Formula, Space group, Case, Method, Remark, Result
amorphous In-Ga-Zn oxide (In:Ga:Zn = 1:4:1), -, "Ga atom (bonded to 4 O; 3.93 Å from the defect) at an O vacancy (charge 0; the missing O was bonded to 3 Ga; nearest metals Ga at 1.4 Å, Ga at 1.7 Å, Ga at 2.4 Å, Ga at 3.5 Å and In at 3.6 Å)", DFT (r2SCAN), not checked against measurements; a learned potential made the glass; with the core hole its sign may differ, initial-state Ga 1s binding-energy shift (relative to its element's mean in the defect-free film) 0.27 eV; initial-state Ga 1s binding-energy shift (relative to the same atom without the defect) 0.17 eV
pristine C54 TiSi2(001), -, "surface Si atom (bonded to Si and 4 Ti, and to Hf of the adsorbate; level with the adsorbate-free surface's top heavy atom; one of 2 alike) beside intact adsorbed Hf(NEtMe)4, surface coverage 0.64 nm⁻²", r²SCAN+rVV10, "the thin slab distorts; the surface is metastable, as it has a lower form", bond length Si-Si 2.50 Å; shortest bond length Si-Ti 2.55 Å; longest bond length Si-Ti 2.83 Å; bond length Si-Hf (to the adsorbate) 2.88 Å
otherwise clean Si(001)-2×1, -, "band of the Si-Br stretch of Br bonded to Si (mixed with the motion of the slab's own bonds; one mode per cell) at the reacting site before the step Br* + H* → HBr(g) (at the two atoms of one dimer (Si-Br and Si-H)), 2.4 nm² cell", r²SCAN+rVV10, -, mean length of the stretching bonds 2.244 Å; Cartesian force constant between the bond's two atoms (along the bond) 10.9 eV/Å²; share of the named motion in the band 68 %
an O vacancy with added 2 H near the interface of amorphous HfO2 on amorphous SiO2 (model 2), -, 0.3 Å into the amorphous HfO2 from interface 1, hybrid DFT (HSE06), one site in one model; a lower structure may be missing; includes a wider rearrangement of the stack; its depth differs with its charge; not checked against measurements, passivation reaction energy (negative if exothermic) exchanging atoms with H2 molecules (Fermi level at mid-gap of amorphous HfO2) -0.18 eV
h-BN, P63/mmc, "Mg on B's site next to N on B's site, at the measured lattice, charge +2, spin 1/2, about C1 symmetry, nucleus: N with 3 N at 1.27 to 1.36 Å, part of the defect, 4.04 Å from the atom with the most spin", DD-PBE0 on HSE06 geometries, -, isotropic ¹⁴N hyperfine coupling a -0.36 MHz; axial ¹⁴N hyperfine coupling b (A∥ = a + 2b) -0.42 MHz; quadrupole coupling eQVzz/h of ¹⁴N 0.88 MHz; net spin on the atom (in its Voronoi cell) -0.004 electrons
Mo(111) with one Mo atom 0.7 Å below the surface replaced by S, -, S moves off-site on relaxation, rev-vdW-DF2, this method missed its lab check on pure metals, "substitution energy (S taken from gaseous H2S minus H2, Mo returned to solid Mo) -1.49 eV; segregation energy (from the like site 5.2 Å deep, negative if this site is favored) -2.75 eV"
bare a-Al2O3 surface, -, "surface O atom (bonded to H and 2 Al; donating an H bond to O; level with the adsorbate-free surface's top heavy atom) beside reacted acetic acid (split into C2H3O2 (on Al) and H (on O)), surface coverage 0.90 nm⁻²", r²SCAN on r²SCAN+rVV10 geometries, "one small patch, and a learned potential made the glass; other products may be lower", "Bader charge of O (ground state) -1.54 e; Bader charge of O (with the core hole, counting its charge) -0.90 e"
V_O + N near the interface of a-Al2O3 on a-InGaZnO4, -, "d_int = 2.4 Å (in a-InGaZnO4, from interface #1)", hybrid DFT (HSE06), one site in one model; a metastable level; the glass itself may hold the carrier; the defect moves or rebonds away from this site; includes a wider rearrangement of the stack; this method missed its lab check, transition level above valence band of amorphous InGaZnO4 (+5/+4) 2.25 eV
"Al/V co-substituted HfO2 (monoclinic, P21/c) with cation fractions of 9.38% and 9.38%, respectively", -, "unstressed, disorder represented by a single Hf26Al3V3O64 quasirandom cell", DFT (LDA), not checked against measurements, computed band gap (counting any defect levels) 1.85 eV
amorphous indium zinc oxide with an atomic In:Zn ratio of 2:1, -, "O atom (bonded to 3 In and 1 Zn at 2.03 to 2.38 Å), non-defective cell, melt-quench realization 3", HSE06 on r²SCAN geometries, such values missed their lab check; a learned potential made the glass, quadrupole coupling C_Q of ¹⁷O 2.40 MHz
tetragonal (P42/nmc) Hf0.25Zr0.75O2 with Ga on 6.25% of the cation sites and compensating vacancies on 1.56% of the O sites, -, "stress-free, one quasi-random Zr23Hf7Ga2O63 cell", hybrid DFT (HSE06), the same calculation in r2SCAN+rVV10 missed its lab check, mean static permittivity (at fixed strain) 54.3; lowest principal static permittivity (at fixed strain) 19.0; middle principal static permittivity (at fixed strain) 56.3; highest principal static permittivity (at fixed strain) 87.7
C, Fd-3m, "Sn substituting for C at the 30° Shockley partial, Burgers vector 1/6⟨112⟩, line along ⟨110⟩, glide plane (111), core structure: glide set, with its core atoms paired along the line, one defect per 10.1 Å of line", DFT (r2SCAN), -, "distance from Sn to its nearest atom (at the core, charge 0) 1.90 Å; Löwdin charge of Sn (at the core, charge 0) 1.35 e; distance of its best site from the core's centre (charge 0) 1.7 Å; excess Voronoi volume of its best site in the clean core (charge 0) 8.4 %"
amorphous Ga-Zn oxide (Ga:Zn = 5:1), -, "Ga atom (with a share of the trapped electrons; neighbours O at 1.87, 1.99 and 2.01 Å; nearest metal Ga at 2.53 Å; 1.18 Å from the defect) at an O vacancy with one H 2.0 Å away (charge -1; as H on metal; the missing O was bonded to 3 Ga; the metals nearest to the vacant site are Ga at 1.2 Å, Ga at 1.5 Å, Ga at 2.9 Å, Ga at 3.3 Å and Ga at 3.5 Å)", r²SCAN ΔSCF, "not checked against measurements; a learned potential made the glass; metals trap two of the electrons; includes a lasting rearrangement of the glass; without the cell's charged background, about 0.2 eV higher per unit of positive charge", core-level Ga 2p binding-energy shift (relative to its element's mean in the defect-free film) -0.30 eV
SiO2 on GaN(1-100), -, N atom (bonded to 4 Ga at 1.92 to 1.99 Å; 3.3 Å from the defect's centre; 3.5 Å into the GaN from the interface) at an N vacancy (charge -1; 4.4 Å into the GaN from the interface) in a stack, HSE06 ΔSCF, atoms' shifts narrowly missed their lab check; one small model of the interface, core-level N 1s binding-energy shift (relative to the same atom without the defect) -0.77 eV
amorphous In-Ga-Zn oxide (In:Ga:Zn = 4:1:1), -, "Zn atom (bonded to 4 O at 1.84 to 2.05 Å), defect-free, quenched sample 6", HSE06 on r²SCAN geometries, such values missed their lab check; a learned potential made the glass, quadrupole coupling C_Q of ⁶⁷Zn -30.0 MHz
amorphous oxide with a metal composition of In:Ga:Zn = 2:3:1, -, "Ga atom (neighbours O at 1.84, 1.90 and 1.91 Å; H at 1.53 Å; nearest metal Ga at 2.87 Å; 1.53 Å from the defect) at an O vacancy with one H 3.9 Å away (charge -1; as H on metal; the missing O was bonded to 1 In, 2 Ga and 1 Zn; the metals nearest to the vacant site are Zn at 1.5 Å, Ga at 1.8 Å, Ga at 2.1 Å, Zn at 2.6 Å and In at 3.6 Å)", HSE06 on r²SCAN geometries, "such values missed their lab check; a learned potential made the glass; metals trap two of the electrons, and in HSE06 such forms are almost never as stable as charge +1", quadrupole coupling C_Q of ⁷¹Ga -38.8 MHz; field-gradient asymmetry η 0.79
"fluorinated m-HfO2(001) (7.6 bridging F nm⁻²), further modified with 0.9 nm⁻² of O each replaced by 2 F", -, "recoil ejection of HfF from the surface, Hf at z_top − 2.23 Å (z_top = highest atom), HfF kicked as one unit along the outward normal with its shared ligands, bonded to the surface via 5 Hf-O, 1 Hf-F and 1 F-Hf, A = 1.06 nm², T = 0 K, 27.05 eV recoil, single trajectory, fragment = kicked atoms + ligands that went with them − any that came off", r²SCAN molecular dynamics, -, rise of the departing fragment (at 10.11 fs) 0.51 Å; rise of the departing fragment (at 21.42 fs) 1.04 Å; rise of the departing fragment (at 33.62 fs) 1.57 Å; rise of the departing fragment (at 45.36 fs) 2.05 Å; rise of the departing fragment (at 58.73 fs) 2.56 Å; rise of the departing fragment (at 72.89 fs) 3.06 Å
one In atom on free-standing graphene with a single C vacancy under 4% biaxial tensile strain, -, -, HSE06+rVV10 on r²SCAN+rVV10 geometries, the same calculation in r2SCAN+rVV10 missed its lab check, "binding energy (at its deepest site, against the free atom, positive if bound) 3.17 eV; energy relative to the free atom (at the transition state for passing through) -2.40 eV; energy relative to an adatom on the pristine sheet (at its deepest site) -1.87 eV; energy relative to an adatom on the pristine sheet (at the transition state for passing through) -1.10 eV"
"dissociation of adsorbed CH3CH2OH into CH3CH2O* and H* on Ru(0001) bearing 1.3 1,5-cyclooctadiene per nm²", -, "1.59 nm² cell, cod: 1,5-cyclooctadiene", optB88-vdW//rev-vdW-DF2, the same calculation in rev-vdW-DF2 missed its lab check on clean surfaces' barriers, activation barrier from the adsorbed reactant 0.66 eV; reverse activation barrier from the separately adsorbed products 1.32 eV
reaction Al(CH3)3* → Al(CH3)2* + CH3* on Al/Ni-terminated NiAl(110) precovered with 3.0 (EtCp) per nm², -, slab area 1.64 × 10⁻¹⁴ cm² per cell, r²SCAN+rVV10//rev-vdW-DF2, "the same calculation in rev-vdW-DF2 missed its lab check on clean surfaces' barriers; the saddle has no imaginary mode on a rigid slab; the layer rearranges into a higher form than its reference, and a lower one may exist", reverse activation barrier from the separately adsorbed products 0.53 eV
"wet hydrolysis step breaking the Si–C bond of SiF3–CH2F, a low-k film cluster model with or without prior plasma exposure", -, "associative mechanism in pure water, 3 extra explicit H2O, alternative to the lowest-energy path found", r²SCAN-D4/SMD//B3LYP-D4, "this method missed its lab check; rough, as a constrained structure stands in for a saddle", Gibbs energy barrier at 25 °C (largest rise from the reactants or any minimum reached first) 117.5 kJ/mol
anatase TiO2, I41/amd, "vanadium (V, which isn't a vacancy) on Ti's site, charge -1, spin 1, about C2v symmetry, nucleus: O with 2 Ti at 1.88 to 1.89 Å and 1 V at 2.07 Å, 2.07 Å from the atom with the most spin", hybrid DFT (HSE06), -, isotropic ¹⁷O hyperfine coupling a 1.34 MHz; axial ¹⁷O hyperfine coupling b (A∥ = a + 2b) -1.38 MHz; quadrupole coupling eQVzz/h of ¹⁷O 1.71 MHz; field-gradient asymmetry η 0.59; net spin on the atom (in its Voronoi cell) 0.014 electrons; net p spin on the atom (in its PAW sphere) -0.002 electrons
first transition state in the aqueous cleavage of the Si-O bond of Si(OH)F2-OSi(OH)3 (a cluster model of SiO2) by F⁻ with NH4⁺, -, "3 further explicit waters, etchant at 1 mol/L, its parts already together, associative path; at this point: Si-F forms", B3LYP-D4/C-PCM, -, Si-O distance (bond to the leaving group) 1.611 Å; magnitude of the imaginary frequency 163 cm-1; Si-F distance (forming bond) 2.343 Å; angle between the forming bond and the bond to the leaving group 84 degrees
third transition state in the aqueous cleavage of the Si-C bond of SiF3-CH2Si(OH)3 (a cluster model of SiC or SiCO) by HF2⁻, -, "3 further explicit waters, etchant at 1 mol/L, associative path; at this point: Si-C breaks and 3 H transfers", B3LYP-D4/C-PCM, -, Si-C distance (bond to the leaving group) 2.259 Å; magnitude of the imaginary frequency 1314 cm-1